Compound & Space group & System & Method & Remark & Result \\
\hline
elementary step HCOOH* → HCO* + OH* on Mo(321) at an Cl precoverage of 7.2 nm⁻² & - & slab area 1.11 × 10⁻¹⁴ cm² per cell & optB88-vdW//rev-vdW-DF2 & the same calculation in rev-vdW-DF2 missed its lab check on clean surfaces' barriers; any barrier to entering the layer is left out & E$_{TS}$ − E(gas-phase reactant) -0.59 eV \\
oxidation of the Ge–Si bond in SiGe (modeled by the cluster GeH$_3$-SiH$_3$) by H$_2$O$_2$ combined with NH$_3$ in aqueous solution & - & 3 more explicit waters, c(etchant) = 1 mol/L, etchant preassembled, oxidation in multiple steps & LC-ωPBE-D3(BJ)/SMD//B3LYP-D4 & this method missed its lab check & ΔG$_{RC}$ relative to isolated reactants (T = 25 °C) 27.6 kJ mol⁻¹; free energy of the Si–O bond-forming transition state TS1 relative to the isolated reactants at 25 °C 62.1 kJ mol⁻¹; Gibbs free energy of the intermediate (bond intact) relative to the separated reactants at 25 °C 60.8 kJ mol⁻¹; Gibbs energy of the second transition state relative to the separated reactants (Ge-O forms, Ge-Si breaks, O-O breaks and H transfer, 25 °C) 103.0 kJ/mol; ΔG(separated reactants → product complex) at 25 °C -393.6 kJ mol⁻¹ \\
zinc-blende GaAs & F-43m & B on Ga's site next to Te on As's site, charge +1, C3v symmetry, local vibrational mode: the highest of 2, 2-fold degenerate & r2SCAN meta-GGA & - & harm. freq. 521 cm-1; ω$_{harm}$ (64-site cell, 1 k-point) 537 cm-1; harmonic vibrational frequency with the defect's ¹¹B replaced by ¹⁰B 545 cm-1 \\
TiAl3 & I4/mmm & D022 structure, in shear on (010) along [100], other stresses relaxed & r2SCAN meta-GGA & - & strain energy at 21% shear strain 257.6 meV/atom; strain energy at 24.5% shear strain 330.0 meV/atom; strain energy at 28% shear strain 400.9 meV/atom \\
α-cristobalite SiO$_2$(101) with 4.9 Q3 silanols (single Si-OH) per nm² & - & reaction O-Fe(C5H5)* + N2H4 → O-Fe(NHNH2)* + CpH (co-reactant's ligand exchange; following O-H* + FeCp2 → O-Fe(C5H5)* + CpH; the grafted Fe is bonded to one O and one OH of the surface), slab model with a 1.63 nm² lateral cell & RPBE//r²SCAN+rVV10 & r2SCAN+rVV10 missed its lab check on barriers; a lower path may exist & activation energy from the adsorbed state 1.44 eV; energy of the transition state above the separated reactants 0.79 eV; backward barrier from the adsorbed products 0.84 eV; energetic span δE, max(E$_j$ − E$_i$) with state j after state i, desorption included 1.44 eV \\
silver at the coincidence-site-lattice interface between ruthenium (0001) and titanium (0001) & - & interfacial solute density of one atom per 1.01 nm², 16:13 surface cells in coincidence at 13.9°, titanium layer strained by 2.2% and 2.2% & DFT (PBEsol) & the same calculation in r2SCAN missed its lab check; an idealized interface, with no sites tried inside the Ti; a lower structure may exist; the conductor would break within itself first & Rice-Wang embrittlement energy per solute atom, signed negative for embrittlers and positive for cohesion enhancers, solute ending up on the Ti fracture surface -1.31 eV \\
Zn4SeS3 & P-43m & interstitial Mg, an ordered alloy & r2SCAN meta-GGA & - & minimum Mg–S interatomic distance in charge state +2 2.63 angstrom \\
H at an interstitial site in amorphous In-Al-Zn oxide (In:Al:Zn = 3:1:2 at. ratio) & - & Zn–H–Zn bridge in charge state -1, bonds of 1.67 and 1.67 Å, min. H···O separation 2.49 Å & r2SCAN meta-GGA & a learned potential made the glass; this method's wavenumbers just missed their lab check & harmonic ν$_{max}$ of H 1387 cm-1; Bader net charge on hydrogen -0.41 e \\
HCl* dissociation to Cl* + H* on Cl-precovered (5.2 nm⁻²) Si-terminated NbSi$_2$(10$\bar{1}$2) & - & slab area 1.53 × 10⁻¹⁴ cm² per cell & RPBE//rev-vdW-DF2 & - & activation energy (E$_a$) relative to the adsorbed reactant state 0.43 eV; activation energy of the reverse reaction from the separately adsorbed products 1.45 eV \\
reaction Ru(dmpd)* → Ru* + dmpd* on Ru(10-15) precovered with 13.3 O per nm² & - & 1.35 nm² cell, dmpd: 2,4-dimethylpentadienyl & rev-vdW-DF2 & this method missed its lab check on clean surfaces' barriers; the surface itself rearranges; the layer rearranges into a higher form than its reference, and a lower one may exist; the search may have missed a lower arrangement of the layer; the clean surface was searched harder than the layer; only an estimate, as no saddle converged; it binds differently on the clean surface; the clean surface's value is doubtful & transition-state energy relative to that on the clean surface, both referenced to the gas phase 4.92 eV \\
Al$_2$O$_3$ on (0001) Al$_{0.25}$Ga$_{0.75}$N & - & Ga atom (bonded to 3 N at 1.93 to 1.95 Å and 1 O at 1.94 Å; bonded to the added O; 1.6 Å into the Al0.25Ga0.75N from the interface at the N face (000-1) of Al0.25Ga0.75N) at an N dangling bond (backed by two Ga and one Al) with O in place of the N (charge 0; 1.2 Å into the Al0.25Ga0.75N from the interface at the N face (000-1) of Al0.25Ga0.75N) in a stack & HSE06 ΔSCF & atoms' shifts narrowly missed their lab check; one small model of the interface; the glass has partly ordered & Ga 2p core-level shift relative to the mean binding energy inside defect-free Al$_{0.25}$Ga$_{0.75}$N 0.36 eV \\
OH-terminated amorphous Ta$_2$O$_5$ (4.7 OH nm⁻²) & - & C atom (in C2H6AlO; bonded to 3 H and C) of the adsorbed product of the step O-AlEt2* + H2O → O-AlEt(OH)* + C2H6 (earlier: AlEt3 monomer binds at O-H and loses Et as C2H6), adsorption density 0.79 nm⁻² & HSE06 ΔSCF on r²SCAN+rVV10 geometries & its lab check passed, but had no case like this; one small patch, and a learned potential made the glass; the surface is metastable, as it has a lower form; the product may have lower forms & BE(C 1s) relative to E$_{vac}$ of the surface prior to adsorption (single-line experimental calibration) 289.13 eV \\
Hf$_{0.5}$Zr$_{0.5}$O$_2$ in space group Pca2₁ (No. 29) & - & (101) film biaxially strained by -3%, one Hf$_{16}$Zr$_{16}$O$_{64}$ SQS, P reversal in 32 f.u., lowest path found, path unconstrained & DFT-LDA & not checked against measurements; the path passes a structure below both polar states; its saddle is one of uniform reversal & ΔE$_{sw}$ (switching barrier) 28.1 meV per formula unit \\
bare (111)-oriented rhodium surface & - & adsorbed product of the step OMe* → O* + CH3* (earlier: OMe is adsorbed alone), adsorption density 1.01 nm⁻² & r²SCAN on r²SCAN+rVV10 geometries & the product may have lower forms & Φ (with adsorbate) 5.00 eV \\
near-interface Ge dangling bond with two Si and one Ge back-bonds at SiO$_2$ on strain-relaxed Si$_{0.5}$Ge$_{0.5}$(001) & - & 0.5 Å into the Si0.5Ge0.5 from interface 2, total charge 0, reaction: Ge• + HCl → Ge-Cl + H & r²SCAN+rVV10 + transition-state theory with a kT/h prefactor & one path at one site in one model; a route with other bond changes is lower; the released atom ends up bonded, not free; not checked against measurements & base-10 logarithm of the zero-point-corrected forward rate in s⁻¹ at 125 °C 8.4; base-10 logarithm of the zero-point-corrected forward rate in s⁻¹ at 400 °C 10.5; decadic logarithm of the ZPVE-corrected rate constant of the reverse reaction in s⁻¹ at 125 °C -0.3; decadic logarithm of the ZPVE-corrected rate constant of the reverse reaction in s⁻¹ at 400 °C 5.3 \\
layered hexagonal (held flat) AlN with Y on 25% of the cation sites, with the dopants filling adjacent basal planes in turn & - & stress-free, Al36Y12N48 cell & r²SCAN+rVV10 & - & average Bader charge per Y atom 1.95 e; average Bader charge per Al atom 2.48 e; average Bader charge per N atom -2.35 e \\
the aqueous cleavage of the Si-O bond of Si(OH)3-OSi(CH3)3 (a cluster model of a silylated oxide or low-k film) by water (helped by H3PO4) & - & 3 further explicit waters, etchant at 1 mol/L, associative path & B3LYP-D4/C-PCM & this method missed its lab check & increase in Gibbs energy at 25 °C across the pair of points setting the barrier in ωB97M-V 84.4 kJ mol⁻¹ \\
antiferroelectric lead(II) zirconate & - & zirconium-site cadmium (Cd$_{Zr}$) & DD-RSH-CAM & - & E(0/−2) - E$_{VBM}$ 0.94 eV; E$_{CBM}$ - E(0/−2) 3.48 eV \\
amorphous 4:1:1 indium-gallium-zinc oxide & - & Ga atom (bonded to 4 O at 1.82 to 1.87 Å) (the 2nd highest in coupling of 3 such), pristine, quenched model 5 & HSE06 on r²SCAN geometries & such values missed their lab check; a learned potential made the glass & quadrupole interaction constant C_Q of the ⁷¹Ga nucleus 6.9 MHz \\
Pd(111) surface carrying 11.4 adsorbed bromine atoms per nm², with no termination before adsorption & - & reaction 1/2 Br2(g) → Br(surface), periodic surface cell, 0.79 nm² in area & r²SCAN+rVV10 & this method missed its lab check; a rebuilt layer, which a real surface needn't reach; its electronic state is in doubt; r2SCAN+rVV10's magnetism here may be an artefact & ΔE$_r$ averaged over coverage from 0 to this value -1.34 eV; mean energy change of the reaction on going from 7.6 nm⁻² to this coverage -0.84 eV \\
reaction Zr(N(CH3)2)2* → Zr(CH3NCH2)(N(CH3)2)* + H* on Al-terminated D023-ZrAl3(110) & - & - & optB88-vdW//rev-vdW-DF2 & the same calculation in rev-vdW-DF2 missed its lab check; the barrier may be too low, as DFT didn't follow the whole path & activation energy (E$_a$) relative to the adsorbed reactant state 0.60 eV \\
bulk CaF$_2$ crystal & Fm-3m & etch reaction CaF2(s) + HI(g) → CaFI(g) + HF(g) & r²SCAN+rVV10 & - & ΔE$_{rxn}$ per atom removed (overall reaction) 4.24 eV \\
gas-phase dissociative ionization e⁻ + Co(CO)2(NO)(SMe2) → Co(CO)2(NO) + Me2S⁺ + 2 e⁻ & - & - & ωB97M-V//ωB97X-D3(BJ) & not checked against measurements; spin-contaminated & thermochemical reaction threshold ΔE(0 K) 9.62 eV \\
polar Pca2₁ phase of ZrO$_2$ with 6.25 cat.% Sn & - & biaxially strained (+2%) (001) film, single Zr$_{30}$Sn$_2$O$_{64}$ SQS, coherent polarization reversal, O-crossing path through Pbcm (cation planes traversed) & DFT-LDA & the same calculation in r2SCAN+rVV10 missed its lab check; real films switch at far lower fields & intrinsic coercive field from the maximum slope of the switching path, forward 13.3 MV/cm; intrinsic coercive field from max. dE/dP along the path, backward switching 13.3 MV/cm \\